First-principles data

HSE gives ZnTlAlSe3Te in P1 a lattice constant a of 5.717 Å, a lattice constant b of 5.742 Å, a lattice constant c of 7.113 Å, a density of 5.595 g/cm³, a mean distance to the nearest neighbour of 2.492 Å and a shortest distance from Se to its first shell of neighbours of 2.407 Å.
mBEEF gives Rb2SF4Cl2 in I4/m (remark: doubtful) an electron effective mass of 1.69 m_e.